Computed values

- Ca₃IrN(130) [Cmcm, no. 63]: r²SCAN (remark: perhaps lowered by a distortion) specific surface energy 0.7 J m-2
- Ac₂MgHfSe₆(111̄) [P2₁/c, no. 14]: r2SCAN+rVV10 specific surface energy 0.8 J m-2
- Ba₂AgO₃(112) [Immm, no. 71]: r2SCAN+rVV10 specific surface energy 0.9 J m-2
- GaZr₄N₃(101̄2) [P6₃/mmc, no. 194]: r²SCAN specific surface energy 2.1 J m-2
- Na3CuCdMo3O12 [Ia-3], (211) surface: r²SCAN (remark: perhaps lowered by a distortion) specific surface energy 0.6 J m-2
- Ti₂Nb₄N₃Cl₅F(001) [Cm, no. 8]: r2SCAN+D4 specific surface energy 0.1 J m-2
- SnTaWO₇(001) [P2₁/m, no. 11]: r²SCAN (remark: perhaps lowered by a distortion) specific surface energy 0.1 J m-2
- Mg2ZrO4 [C2/m], (11-1) surface: r²SCAN specific surface energy 1.0 J m-2
- Ca2NiSi3 [Fddd], (134) surface, no spin: GGA-PBEsol specific surface energy 1.2 J m-2
- KTlZrF₈(130) [C2/c, no. 15]: r²SCAN specific surface energy 0.4 J m-2
- Bi₂TeS₂(0001) [P321, no. 150]: r2SCAN+rVV10 specific surface energy 0.1 J m-2
- LiNbSeS(101̄3) [P6₃mc, no. 186]: r2SCAN+rVV10 (remark: may be polar) specific surface energy 1.3 J m-2